Calculated properties

Task: estimate the HSE06 on r2SCAN geometries result for an O atom (bonded to 4 Zn at 1.92 to 2.03 Å) (the lower in coupling of 2 such) in amorphous InZnO_x (In/Zn = 1/5) (melt-quench model no. 3, without defects) (remark: such values missed their lab check; a learned potential made the glass; the sign means little, as η is near 1).
Answer: ¹⁷O quadrupole coupling C_Q (eQV_zz/h) -1.67 MHz

Q: What does LAK on r2SCAN geometries give for an O atom (bonded to 1 Ga and 2 Zn; to 1 In, 1 Ga and 2 Zn without the defect; 2.77 Å from the defect) at interstitial H (charge -1; as a hydroxyl; nearest metals Ga at 2.3 Å, Zn at 2.4 Å, In at 2.9 Å, Zn at 3.1 Å and In at 3.3 Å) in a-In–Ga–Zn–O with cation ratio In:Ga:Zn = 2:1:2 (remark: such values missed their lab check; a learned potential made the glass; the structure isn't a minimum in HSE06; metals trap two of the electrons, and in HSE06 such forms are almost never as stable as charge +1; includes a lasting rearrangement of the glass)?
A: The ¹⁷O quadrupole coupling C_Q (eQV_zz/h) is 4.72 MHz.

Task: estimate the binary-encounter-Bethe (BEB) theory on G0W0 levels//ωB97X-D3(BJ) result for gaseous ZrMe3 (name: trimethylzirconium) (remark: not checked against measurements).
Answer: Maxwellian-averaged ionization rate coefficient at an electron temperature of 2 eV 1.2e-15 m³/s, Maxwellian-averaged ionization rate coefficient at an electron temperature of 3 eV 6.7e-15 m³/s, Maxwellian-averaged ionization rate coefficient at an electron temperature of 5 eV 3.3e-14 m³/s and Maxwellian-averaged ionization rate coefficient at an electron temperature of 10 eV 1.4e-13 m³/s

Q: What does ωB97M-V/C-PCM//B3LYP-D4 give for the aqueous cleavage of the B-O bond of B(OH)2-OSi(OH)3 (a cluster model of borosilicate glass) by F⁻ (6 further explicit waters, etchant at 1 mol/L, associative path) (remark: this method missed its lab check)?
A: The Gibbs free energy of association of the separated reactants into the reactant complex at 25 °C is -3.6 kJ/mol, the first transition-state free energy referenced to the reactants at infinite separation (boron–fluorine bond formation, 25 °C) is 19.5 kJ/mol, the free energy ΔG of the reaction intermediate referenced to infinitely separated reactants (adduct, 25 °C) is -15.1 kJ/mol, the G_rel(TS2) at 25 °C (B–O bond rupture, isolated reactants = 0) is 42.2 kJ/mol and the product-complex free energy at 25 °C, referenced to the free reactants is -0.9 kJ/mol.